DFT results

LDA gives the (010) surface of Cd₄HgS₃Se₂ in Imm2 (10.5-Å-thick slab) an ionisation energy of 5.85 eV.